Simulation summary

* reaction Ru(dmpd)2* + H* → Ru(dmpd)* + Hdmpd* on Ru(10-11), Hdmpd: 2,4-dimethyl-1,3-pentadiene, dmpd: 2,4-dimethylpentadienyl: r2SCAN+rVV10//rev-vdW-DF2 (remark: the same calculation in rev-vdW-DF2 missed its lab check; the path may rise further; a lower path, on which other bonds change too, may exist; only an estimate, as no saddle converged) activation barrier from the separately adsorbed reactants 0.30 eV